Computed values

| Crystal | Symmetry | System | Method | Closest separation of the F atom pair [Å] |
|---|---|---|---|---|
| Mg3Nb2O7F | P1 | close pair | GGA-PBEsol | 2.742 |
| Rb2I2Cl11F | P1 | close pair | GGA-PBEsol | 2.647 |